Calculated properties

- InGaAsSb(110) slab [No. 17], slab thickness = 4.3 Å: r2SCAN+rVV10+SOC (remark: doubtful: it includes the strain energy of another functional's geometry) surface formation energy 0.50 J m-2
- Ba3Ag2Sn2(010) slab [No. 12], slab thickness = 9.9 Å: MACE-MPA-0 (machine-learned potential) surface formation energy 0.50 J m-2